Calculations on NpPd7 (Fm-3m, cubic) with PBEsol, at 300 K with vibrations yield a volume at 300 K with vibrations by PBEsol of 15.75 Å³ per atom.
Calculations on brownmillerite Ba2In2O5 with r2SCAN yield an electronic permittivity by r2SCAN of 4.15.
Calculations on In3AsP2 (Imm2) with r²SCAN+rVV10 yield a bulk modulus of 67 GPa.
Calculations on the (111) surface plane of Mg2PtSi2 (C2/m, monoclinic) with r2SCAN yield a surface energy of 1.14 J/m2.
Calculations on CuIn2PSe2 (I-4m2) with r²SCAN+rVV10 yield a density of 5.41 g/cm³, an energy above competing phases of 12 meV/atom and a cohesive energy of 3.53 eV/atom.
With r2SCAN, we obtain for AuPb4Rb3 (Pmmn, orthorhombic) a bulk modulus of 14 GPa.
With r²SCAN, intrinsic part, bands filled at 300 K, we obtain for NaNb2O4 (Pbcm, orthorhombic) (remark: without its moments) a spin Hall conductivity in r2SCAN with the spin along its own flow of 4 ħ/e S/cm and a spin Hall conductivity in r2SCAN of 5 ħ/e S/cm.
With r2SCAN, we obtain for NiY2 (Pnma, orthorhombic) a density of 5.54 g/cm³, an energy above competing phases of 25 meV/atom, a cohesive energy of 4.53 eV/atom and a states at Fermi level of 1.07 per eV per atom.
Calculations on BeMgO2 (I-42d, tetragonal) with r2SCAN yield a density of 3.00 g/cm³ and a cohesive energy of 5.62 eV/atom.
With r²SCAN+U, we obtain for NbO6V2 (P1, triclinic) a calculated band gap of 1.10 eV.
Calculations on SnTlY (Cmcm, orthorhombic) (start: r²SCAN) with G0W0@r²SCAN yield a lifetime of electrons at 2 eV by G0W0 of 7.3 fs, an inelastic mean free path of electrons at 2 eV by G0W0 of 3.6 nm, a lifetime of holes at 2 eV by G0W0 of 6.9 fs, an inelastic mean free path of holes at 2 eV by G0W0 of 3.27 nm and an inelastic mean free path of electrons at 5 eV by G0W0 of 0.8 nm.
With r2SCAN, we obtain for In3Ir2 (P-3m1, trigonal) a shear modulus of 54 GPa and a Young's modulus of 145 GPa.